DFT results

When Lu₂SSe₂ (space group Immm) (-2% strain applied along the [001] axis) is calculated with DFT (r2SCAN), the mean electron effective mass is 0.37 electron masses.
When alpha-cristobalite germanium(IV) oxide (+2.4% isotropic strain within the (100) plane) is calculated with DFT (r2SCAN), the mean electron effective mass is 0.45 electron masses.
We ran GFN1-xTB (tight binding) on 21R-carborundum ([11̄00], [112̄0] shear strain component = +2.25%) and found that its mean electron effective mass is 0.57 electron masses. In experiments on unstrained SiC (α, P63mc), the electron mass is 0.6 m_e (averaged effective mass).
When Cs₂BaCd₂S₄ (space group C2/m) is calculated with hybrid DFT (HSE06), the mean electron effective mass is 0.31 electron masses.
We ran SCAN on La₂YIn₃Te₆ (space group C2/m) (remark: doubtful) and found that its mean electron effective mass is 0.64 electron masses.
When wolframite indium orthoniobate (-1.6% strain applied along the [100] axis) is calculated with DFT-PBEsol, the mean electron effective mass is 1.12 electron masses.
When CaSnS₂ (space group Fd3̄m) is calculated with DFT (LDA), the mean electron effective mass is 0.31 electron masses.
We ran DFT-PBEsol on Ba2CdSe2F2 (space group P-4m2) (+1.2% shear strain between [100] and [001]) and found that its mean electron effective mass is 0.29 electron masses.
When SrGa2O4 (space group Pnma) (on the lattice of CaGa2O4) is calculated with DFT-PBEsol, the mean electron effective mass is 0.30 electron masses.
When Sr₂SnGeP₄ (space group I4̄) is calculated with GLLB-SC, the mean electron effective mass is 0.60 electron masses.
When Ga₂Si₂S₇ (space group C2/m) is calculated with hybrid DFT (HSE06), the mean electron effective mass is 0.61 electron masses.
When C₄H₁₀F₄GeS₂ (space group P2₁/c) is calculated with HSE06+D3(BJ), the mean electron effective mass is 3.00 electron masses.
We ran TASK on BeCd₅Te₆ (space group P3m1) and found that its mean electron effective mass is 0.16 electron masses.
We ran hybrid DFT (HSE06) on SiGeC2 (space group P3m1) (at 2 GPa) and found that its mean electron effective mass is 0.38 electron masses.
We ran DFT (r2SCAN) on Cs3TaSe4 (space group I-42m) and found that its mean electron effective mass is 0.94 electron masses.
When Mg2Cd5S5Se2 (space group Cm) is calculated with DFT (r2SCAN), the mean electron effective mass is 0.18 electron masses.
When davemaoite (monocalcium silicate) (space group Pm3̄m) (-4.5% strain applied along the [001] axis) is calculated with LDA (VWN), the mean electron effective mass is 0.41 electron masses.
When Ca₄HfZr₃S₁₂ (space group Pm) is calculated with v2-sregTM, the mean electron effective mass is 0.58 electron masses.
When CsH₃Zn₂S₂O₁₀ (space group C2/m) is calculated with DFT-PBEsol, the mean electron effective mass is 0.50 electron masses.
When CsCrSb₂S₇ (space group C2) is calculated with DFT-PBEsol, the mean electron effective mass is 0.30 electron masses.
We ran EV93 on La₄SiGeBr₄ (space group P2/m) ([100], [010] shear strain component = +2.4%) (remark: doubtful) and found that its mean electron effective mass is 0.47 electron masses.
When RbFeF₆ (space group R3̄) is calculated with MS1 (remark: doubtful), the mean electron effective mass is 7.00 electron masses.
We ran DFT (r2SCAN) on C₅H₅Cl₃Ti (space group P2₁/m) (at 2 GPa) (remark: doubtful) and found that its mean electron effective mass is 3.51 electron masses.
We ran SCAN on Ag₃NbSe₃Te (space group R3m) and found that its mean electron effective mass is 1.15 electron masses.
We ran DFT (LDA) on LiCuPb₂Cl₆ (space group R3) (remark: doubtful: it relaxed to a cell whose proportions differ from the given one's by over 8%) and found that its mean electron effective mass is 0.58 electron masses.
When Be₃Cd₃SeTe₅ (space group P3m1) is calculated with DFT-PBEsol, the mean electron effective mass is 0.14 electron masses.
When RbPbP (space group P6₃mc) (lattice fixed to that of RbPbAs) is calculated with DFT-PBEsol, the mean electron effective mass is 0.33 electron masses.
When LiAuF2 (space group R-3m) is calculated with hybrid DFT (HSE06), the mean electron effective mass is 1.11 electron masses.
We ran rVV10 on C₁₀H₆Cl₂N₂S₂ (space group P1̄) and found that its mean electron effective mass is 0.87 electron masses.
When C₄H₂₁NO₆ (space group P2₁/m) (at 0.5 GPa) is calculated with r2SCAN+D3(BJ), the mean electron effective mass is 0.86 electron masses.
We ran optB86b-vdW on rock-salt SrO (space group Fm-3m) (+2% biaxial strain in the (110) plane) and found that its mean electron effective mass is 0.52 electron masses. Experiment gives unstrained SrO (Fm-3m) an electron mass of 0.77 m_e (polaron, Hall mobility).
We ran r2SCAN-L on Y₄H₁₁F (space group Cm) and found that its mean electron effective mass is 0.64 electron masses.